DFT results

| compound | space group | case | functional | ΔE relative to R3m [meV per atom] |
|---|---|---|---|---|
| 4H-SiC | P63mc | started as P63mc | PET-MAD-S 1.6 (machine-learned potential) | 2.39 |